Compound & Space group & System & Functional & Remark & Result \\
\hline
α-SnO & P4/nmm, no. 129 & +1.6% isotropic strain within the (001) plane & PBE+D3(BJ) & - & lowest optical-branch frequency at the BZ center (negative for an imaginary mode) 107.8 cm-1 \\
ordered Ge$_{0.25}$Si$_{0.75}$O$_2$ & P3, no. 143 & - & GLLB-SC & - & calculated band gap E$_g$ 8.23 eV \\
ZrSiC$_2$ & P6$_3$mc, no. 186 & - & DFT-PBEsol & without LO-TO splitting & highest-frequency Γ mode without LO–TO splitting 799 cm-1 \\
PdTaNb$_2$Si$_4$ & Pm, no. 6 & - & rev-vdW-DF2 & - & V/N 15.4 Å³ per atom \\
CrMn2S3 & C2/m & - & MACE-MPA-0 (machine-learned potential) & without LO-TO splitting & highest-frequency Γ mode without LO–TO splitting 248 cm-1 \\
Co$_9$NbTa$_2$ & P$\bar{3}$m1, no. 164 & biaxially strained by +2% in the (10$\bar{1}$0) plane, cell otherwise fixed & DFT-PBE & - & density of states N(E) averaged over approximately E$_F$ ± 0.4 eV 1.161 states/eV per atom; ⟨σ$_∥$⟩ (tension positive) 10.49 GPa \\
MnLiF$_3$ & R$\bar{3}$, no. 148 & - & DFT-PBEsol & - & calculated band gap E$_g$ 2.71 eV \\
Rh$_2$WTi & P4/mmm, no. 123 & +0.8% isotropic strain within the (001) plane & DFT-PBEsol & - & cell length a 2.804 Å; c 7.402 Å; calculated density 12.48 g/cm3; average distance from each atom to its closest neighbor 2.708 Å; d$_{min}$(Ti–first shell) 2.704 Å; maximum first-shell Ti–neighbour separation r$_{max}$ 2.804 Å \\